{"formula": "Ca6 Hf1 S8", "sg": "Fm3̄m", "xc": "DFT-PBEsol", "bulk elastic modulus [GPa]": 55}
{"formula": "Ca1 Na1 P1", "sg": "F4̄3m", "xc": "DFT-PBEsol", "bulk elastic modulus [GPa]": 40}
{"formula": "Ga2 Mg3 Pd3", "sg": "Cmcm", "xc": "DFT-PBEsol", "bulk elastic modulus [GPa]": 89}
{"formula": "Lu3ScGe4", "sg": "Cm", "xc": "DFT-PBEsol", "bulk elastic modulus [GPa]": 94}
{"formula": "Mg4GaSn", "sg": "P4/mmm", "xc": "SevenNet-l3i5 (machine-learned potential)", "bulk elastic modulus [GPa]": 45}
{"formula": "Al4 Ba3", "sg": "Immm", "xc": "PET-MAD-S 1.6 (machine-learned potential)", "bulk elastic modulus [GPa]": 27}
{"formula": "Hf2 Pd6 Ti1 Zr3", "sg": "Cmmm", "xc": "DFT-PBEsol", "bulk elastic modulus [GPa]": 151}
{"formula": "Al3 Ga2 In1 S1 Se5", "sg": "Cm", "xc": "PET-OMAD-S+D3(BJ) (machine-learned potential)", "bulk elastic modulus [GPa]": 37}
{"formula": "Ba1 Ga1 Ge1 Pt1 Sn1", "sg": "Aem2", "xc": "DFT-r2SCAN", "bulk elastic modulus [GPa]": 73}
{"formula": "Al1 C2 Hf1", "sg": "P4/mmm", "xc": "DFT-PBEsol", "bulk elastic modulus [GPa]": 207}
{"formula": "As1 Cu1 Li1 Rb1", "sg": "P2₁/m", "xc": "PET-MAD-S 1.6 (machine-learned potential)", "bulk elastic modulus [GPa]": 26}
{"formula": "Au1 Mo1 V2", "sg": "P4/mmm", "xc": "PET-OMat-S (machine-learned potential)", "bulk elastic modulus [GPa]": 182}